{"compound": "VFeIrBe", "space_group": "#216", "method": "r²SCAN", "net spin moment [Bohr magnetons per atom]": 0.0}
{"compound": "LiAlSeBr₂", "space_group": "#21", "method": "G0W0 from r2SCAN, before the exciton", "theoretical G0W0 band gap without excitonic effects [eV]": 6.06}
{"compound": "CeCu₂Al₇", "space_group": "#38", "method": "GGA-PBE", "theoretical band gap E_g [eV]": 0.0}
{"compound": "La₃Re₂N₇", "space_group": "#65", "method": "r²SCAN", "formation energy [eV atom⁻¹]": -0.9}
{"compound": "Li₂CoSiO₄", "space_group": "#121", "method": "r2SCAN+U", "largest atomic magnetic moment [μ_B]": 2.51, "μ_0M [T]": 0.00, "energy advantage of parallel spin alignment over the best alternative arrangement [meV per magnetic atom]": -4}
{"compound": "FeCrS₂", "space_group": "#164", "method": "r²SCAN", "formation energy [eV atom⁻¹]": -0.7}
{"compound": "fairfieldite (Ca₂Mn(PO₄)₂·2H₂O)", "method": "r2SCAN+U+rVV10", "volume [Å3/atom]": 10}
{"compound": "CsFeO₂", "space_group": "#9", "system": "transition: Curie", "method": "r2SCAN disordered spins, mean field", "Curie temperature T_C in the mean-field approximation from the spin-disordered state [K]": 1818}
{"compound": "Cs₂Zr₅Xe₃S₁₀", "space_group": "#12", "method": "r²SCAN", "net spin moment [Bohr magnetons per atom]": 0.0}
{"compound": "SrMgVN₃", "space_group": "#4", "method": "derived from the RPA on formation and cohesion (on PBEsol's orbitals)", "RPA-calculated energy of formation per atom of nitrogen [eV]": -2.05}
{"compound": "Cs₂CaBr₄", "space_group": "#123", "method": "r2SCAN+rVV10", "formation energy [eV atom⁻¹]": -2.2}
{"compound": "NbPSe", "space_group": "Immm", "method": "r²SCAN", "formation energy [eV atom⁻¹]": -0.8}
{"compound": "LiCu₂O₂", "space_group": "#63", "method": "r²SCAN", "volume [Å3/atom]": 10}
{"compound": "Li₂TiVO₅", "space_group": "#129", "method": "r2SCAN+U", "D_calc [g/cm^3]": 3.22, "energy relative to the most stable decomposition products [meV/atom]": 52}
{"compound": "Ba₄TiSnO₈", "space_group": "#65", "method": "r²SCAN", "D_calc [g/cm^3]": 6.32, "energy relative to the most stable decomposition products [meV/atom]": 8, "energy of cohesion [eV atom⁻¹]": 5.71}
{"compound": "Rb2Ba(CO3)2", "space_group": "R-3m", "method": "PBE0", "theoretical smallest direct band-gap energy E_g,dir [eV]": 6.07, "D_calc [g/cm^3]": 3.68, "energy relative to the most stable decomposition products [meV/atom]": 20}
{"compound": "CsMnVO₄", "space_group": "#82", "method": "r2SCAN+U", "net spin moment [Bohr magnetons per atom]": 0.0}
{"compound": "K₁₃Fe₄O₁₇", "space_group": "#79", "method": "r2SCAN+U", "D_calc [g/cm^3]": 2.76, "energy relative to the most stable decomposition products [meV/atom]": 36}
{"compound": "K3Au3Bi2", "space_group": "C2/m", "method": "r2SCAN+rVV10", "formation energy [eV atom⁻¹]": -0.4}
{"compound": "(H2O2)(Cl2)2", "space_group": "P21", "method": "r2SCAN+D3", "volume [Å3/atom]": 18}
{"compound": "K₂Cu₂GeS₄", "space_group": "#13", "method": "HSE", "theoretical smallest direct band-gap energy E_g,dir [eV]": 2.73, "D_calc [g/cm^3]": 3.40, "energy relative to the most stable decomposition products [meV/atom]": 3}
{"compound": "LaYO3", "space_group": "R-3", "method": "the RPA on formation and cohesion (on PBEsol's orbitals)", "formation energy from exact exchange plus RPA correlation (EXX+RPA) [eV atom⁻¹]": -3.65}
{"compound": "Cs₂AgHgCl₆", "space_group": "#139", "method": "r2SCAN+rVV10", "D_calc [g/cm^3]": 4.51, "energy of cohesion [eV atom⁻¹]": 2.78}
{"compound": "Li₂BiFe₃O₈", "space_group": "#212", "system": "compare: mixture", "method": "PBEsol against the same mixture", "formation energy with respect to competing phases (PBEsol) [meV/atom]": -38}